Simulation summary

r2SCAN gives O interstitial in 4:1:1 (In:Ga:Zn) amorphous In-Ga-Zn oxide (charge -1, with O bonded to Zn at 2.03 Å, Ga at 2.07 Å, In at 2.15 Å) (remark: a learned potential made the glass) a net Bader charge of that oxygen atom of -0.96 e.